Within PBEsol, YNi<sub>4</sub>Ge [Cmmm, no. 65] is found to have a density of states within about 0.4 eV of the Fermi level of 0.675 states/eV per atom and a highest zone-centre vibration of the computed cell of 321.1 cm⁻¹.
In<sub>2</sub>Al<sub>3</sub>P<sub>5</sub> [R3m, no. 160] was studied in PET-OMat-S (machine-learned potential) (remark: without LO-TO splitting), where its top optical phonon equals 454 cm⁻¹.
Within PBEsol, NaAgPtCl<sub>6</sub> [P312, no. 149] (remark: doubtful) is found to have a mean electronic relative permittivity of 4.043 and a long-wavelength refractive index (mean over directions) of 2.011.
Within HSE06, Cu2CoCrO4 [C2/m] (-1.2% biaxial strain in the (001) plane) is found to have a net moment of 0.0 μB per atom.
WTaGe<sub>2</sub>Si<sub>2</sub> [Cm, no. 8] was studied in optB88-vdW, where its calculated band gap equals 0.0 eV.
Within PBEsol, Sc2HfTe4 [Cmmm] is found to have a volume of 27 Å³ per atom.
Mo<sub>6</sub>PtCu [Pm-3, no. 200] was studied in PET-OMAD-S (machine-learned potential), where its energy of formation equals 0.0 eV per atom.
Cd<sub>2</sub>HgS<sub>2</sub>Te [P3m1, no. 156] was studied in PET-OMat-S (machine-learned potential), where its shear modulus (Hill average) equals 13.87 GPa, its Young's modulus (Hill average) equals 37.63 GPa, its elastic constant C11 equals 65.03 GPa, its elastic constant C12 equals 32.04 GPa, its elastic constant C13 equals 30.94 GPa and its elastic constant C33 equals 76.57 GPa.
Within SCAN+rVV10, Rh<sub>2</sub>B<sub>3</sub> [P6<sub>3</sub>/mmc, no. 194] is found to have an energy of formation of -0.2 eV per atom.
Within PET-OMat-S+D3(BJ) (machine-learned potential), MgAlNS [P4/mmm, no. 123] is found to have a volume of 13 Å³ per atom.
Within optB88-vdW, In<sub>5</sub>N<sub>2</sub>P<sub>2</sub>As [R3m, no. 160] (remark: doubtful: it includes the strain energy of another functional's geometry) is found to have an energy of formation of 0.0 eV per atom.
Within LDA, CuGaSTe [P-3m1, no. 164] is found to have a volume of 22 Å³ per atom.